Sr4Ta2O9 (space group P-3c1, #165) by r2SCANh -> V/N 15.2 Å3/atom
ZrTi3N4 (space group Pm-3m, #221) by isotropic Eliashberg theory in PBEsol -> superconducting critical temperature Tc from the isotropic Eliashberg equations 11.1 K
TaI4 (space group C2/m, #12) by strained cells' levels (r2SCAN, without spin-orbit coupling) -> deformation potential E_def of the valence band 2.6 eV
Mg2CdZn2Te5 (space group C2), temperature: 300 by Boltzmann equation in r2SCAN+rVV10 -> average lattice thermal conductivity at 300 K from the Boltzmann transport equation with r2SCAN 5.97 W/mK, worst-direction phonon thermal conductivity kph at 300 K (Boltzmann transport, r2SCAN) 5.76 W/mK, highest-to-lowest directional ratio of lattice thermal conductivity κl at 300 K obtained by solving the BTE with r2SCAN force constants 1.08, mean relative spectral width of the phonon modes at 300 K from Boltzmann transport theory at the r²SCAN level 1.14 %, fractional contribution of intermode tunnelling to κph at T = 300 K from the phonon Boltzmann equation in r2SCAN 1.24 %
Na5TaO5 (space group C2/c, #15), temperature: 300 by DFT-HSE06 -> HSE06 κph(300 K) along the crystallographic c axis from the Peierls–Boltzmann equation 2.69 W/mK
LaAuO3 (space group P21/c, #14), (010) face by DFT-r2SCAN -> IP 6.17 eV
Hf2CN (space group R-3m) by DFT-r2SCAN -> absorption length at 30.4 nm (TDDFT) 6.6 nm, absorption length at 58.4 nm (TDDFT) 7.2 nm, reflectance at a wavelength of 30.4 nm from time-dependent density functional theory 3.48 %, reflectance at a wavelength of 58.4 nm from time-dependent density functional theory 23.3 %
BaMg5Au2 (space group Immm, #71), (001) face by DFT-r2SCAN -> WF 2.60 eV
Hf2NbSi2 (space group P4/mbm) by the bands' velocities (r2SCAN, with PBEsol's spin-orbit correction) -> Drude plasma energy at the r2SCAN level, with any correction for the spin-orbit interaction 3.61 eV
MgHf4O9 (space group C2/m, #12) by DFT-r2SCAN -> shear modulus of elasticity 82 GPa, E-modulus 213 GPa
SrAu2Ga2 (space group P4/nmm, #129) by the bands' velocities (r2SCAN, with PBEsol's spin-orbit correction) -> ħω_p (r²SCAN) 4.84 eV
AgIn2PSe2 (space group I-4m2, #119) by r2SCAN+rVV10 -> r2SCAN-BTE κl ∥ a at 300 K 1.63 W/mK, b-axis κl at T = 300 K obtained by solving the BTE with the r²SCAN functional 1.63 W/mK, lattice contribution to the c-axis thermal conductivity at 300 K from Boltzmann transport theory at the r2SCAN level 0.62 W/mK, κ-weighted median phonon MFP (r2SCAN, BTE, 300 K) 8.1 nm, directionally averaged lattice thermal conductivity κl at 300 K for a monoisotopic composition (Peierls–Boltzmann equation, r2SCAN) 1.30 W/mK, four-phonon (4ph) share of scattering among the phonons responsible for heat transport at 300 K from the Peierls–Boltzmann equation in r2SCAN 38.5 %